Computed values

Formula; Space group; System; Theory; Remark; Phonon mean free path (below which 50% of the heat is carried) [nm]
ZnInGaO4; R3m, rhombohedral; substitutional nitrogen on the oxygen site, ordered model, (3 Ga + 1 Zn)-coordinated O site, neutral, 1 unpaired electron, 1e20 defects/cm³, 300 K, relaxation-time approximation; PBEsol (partly with r2SCAN force constants) + T-matrix and Boltzmann transport; "the same calculation in r2SCAN missed its lab check; leaves out scattering by the defect's spin or reorientation; the real, disordered material conducts heat much less well"; 160